DFT results

Cs2Rh2NiS4 (Fmmm) by MACE-MPA-0 (machine-learned potential) (remark: doubtful: it relaxed to a cell whose proportions differ from the given one's by over 8%) → lowest optical phonon at the zone centre (negative if imaginary) 51.18 cm⁻¹
Au3Cu2 intermetallic (No. 71) by DFT-PBEsol → lowest optical phonon at the zone centre (negative if imaginary) 64.42 cm⁻¹
Sc6AgTe2 (scandium silver telluride) (No. 189) by DFT-PBEsol → lowest optical phonon at the zone centre (negative if imaginary) 82.60 cm⁻¹
YRuRhSn intermetallic (No. 216) by PET-MAD-S 1.6 (machine-learned potential) → lowest optical phonon at the zone centre (negative if imaginary) 150.8 cm⁻¹
SrGeOSe2 (No. 19) by DFT-PBEsol → lowest optical phonon at the zone centre (negative if imaginary) 25.11 cm⁻¹
BaIn2Ir4Sn4 intermetallic (No. 121) by DFT-PBEsol → lowest optical phonon at the zone centre (negative if imaginary) 59.29 cm⁻¹
InGaAl2O6 (indium gallium aluminum oxide) (No. 15) by MACE-MPA-0+D3(BJ) (machine-learned potential) → lowest optical phonon at the zone centre (negative if imaginary) 55.79 cm⁻¹
FeCo4Ni2 (R3m) by MEAM (force field) → lowest optical phonon at the zone centre (negative if imaginary) 67.05 cm⁻¹